DFT results

Within DFT (PBEsol), Ge<sub>3</sub>Mn<sub>2</sub>PdSc<sub>3</sub> (No. 38) (remark: not the ground state) is found to have a density of states within about 0.2 eV of the Fermi level of 0.725 states/eV per atom, a spin polarisation near the Fermi level of -28.39 %, a shear modulus (Hill average) of 69.58 GPa, a Young's modulus (Hill average) of 173.0 GPa, a largest spin moment on one atom of 2.199 μB and a Poisson's ratio (Hill average) of 0.243.
CuMoTi<sub>6</sub> (No. 139) was studied in HSE06 hybrid DFT, where its density of states within about 0.2 eV of the Fermi level equals 0.832 states/eV per atom.
La4HfAs5 (I4) was studied in r2SCAN meta-GGA, where its density of states within about 0.2 eV of the Fermi level equals 0.233 states/eV per atom.
A film, in (11-20) orientation, of AlW<sub>2</sub> (approximately 13 Å thick, {110} in cubic notation) was studied in DFT-LDA, where its density of states within about 0.2 eV of the Fermi level equals 0.654 states/eV per atom.